Computed values

According to BEEF-vdW, Sn substituting for Ge in Li2VGeO5 in P4/nmm (1 in 4) has a net spin magnetisation per cell of 4 μB and a maximum site-projected spin moment of 0.971 μB.

At the HSEsol level, a neutral F vacancy (site 3 of 5) in BaAgF5 in P-1 (28-atom cell) shows a net spin magnetisation per cell of 1 μB.

According to DFT (r2SCAN), P substituting for Ge in Ni2GeO4 in Fd-3m (1 in 8) has a net spin magnetisation per cell of 31.07 μB and a maximum site-projected spin moment of 1.663 μB.

According to r2SCAN+D3(BJ)-ATM, a hafnium atom occupying an yttrium lattice site in YRhZn$_{4}$ in F$\bar{4}$3m, No. 216 (1 in every 4 substituted) (remark: doubtful) has a net spin magnetisation per cell of 0.333 μB and a maximum site-projected spin moment of 0.060 μB.